PdPt2Ir in No. 123
functional: r2SCAN
ρ_calc: 19.17 g/cm^3
mean nearest-neighbor separation: 2.731 Å
cell length a: 2.774 Å
cell parameter along the c axis: 7.752 Å
average distance from the Ir site to its 12 nearest neighbors: 2.736 Å

NiCuBa2Ge6 in No. 38
functional: r2SCAN
ρ_calc: 6.666 g/cm^3
mean nearest-neighbor separation: 2.634 Å
cell length a: 6.404 Å
unit-cell parameter b: 6.374 Å
cell parameter along the c axis: 10.16 Å
average distance from the Ni site to its 5 nearest neighbors: 2.428 Å